DFT results

| Crystal | Symmetry | Case | Method | Remark | Result | experimental value |
|---|---|---|---|---|---|---|
| ZnTiIr2 | Fm-3m, no. 225 | ε_biax = -2.4% in the (111) plane | r2SCAN meta-GGA | - | calculated bandgap 0.00 eV | - |
| SnSiO4 | Cmmm | +4.5% shear strain between [001] and [010] | r2SCAN meta-GGA | - | softest optical mode frequency at q = 0 (negative if unstable) 149.6 cm⁻¹; relative permittivity ε_r (electronic contribution, averaged over directions) 3.747; directionally averaged long-wavelength refractive index 1.936 | - |
| CuSbS2 | R3m, no. 160 | - | r2SCAN meta-GGA | - | lattice parameter a 3.743 Å; lattice constant c 21.65 Å; theoretical density 4.730 g/cm³; avg. NN distance r_NN 2.365 Å | CuSbS2 (chalcostibite, Pnma): density = 4.95 g/cm³ (natural mineral) |
| LiBaP | P-62m | +1.6% biaxial strain in the (0001) plane | DFT (PBEsol) | - | out-of-plane strain normal to (0001) -1.182 % | - |
| ordered PbS0.25Se0.75 | Pmmm, no. 47 | - | HSE06 hybrid DFT | - | calculated lowest direct bandgap 0.579 eV | - |
| 4H-SiC | P63mc | +3% uniaxial strain along [0001] | r2SCAN meta-GGA | - | hole effective mass (harmonic mean over directions) 0.658 m_e; strain energy 15.71 meV/atom; uniaxial stress σ (positive in tension) 15.92 GPa | unstrained SiC (4H, P63mc): hole mass = 1 m_e (density-of-states) |
| ZrMoN2 | P-6, no. 174 | - | DFT (PBEsol) | - | atomic volume 11.4 Å^3/atom | - |
| ZrTi2Si2Ge | Cmmm, no. 65 | - | DFT (PBE) | - | calculated bandgap 0.00 eV | - |
| ZnBi2Te4 | - | ultrathin sheet | DFT (PBE) | - | m_e* 0.23 m_e | - |
| ordered MoS1.25Te0.75 | Pm, no. 6 | - | PBE+D3(BJ) | - | minimum first-shell distance around Te 2.692 Å; first-shell Te bond distance (max.) 2.704 Å | - |
| ZrGeO4 | Cmmm, no. 65 | - | rigid-ion Morse (force field) | - | bulk modulus B_0 275 GPa | ZrGeO4 (I41/a): bulk modulus = 238 GPa |
| perovskite LuCrO3 | - | ε_biax = +2% in the (001) plane | DFT (PBEsol) | not the ground state | first-shell Lu bond distance (max.) 2.670 Å; out-of-plane strain normal to (001) -1.889 % | - |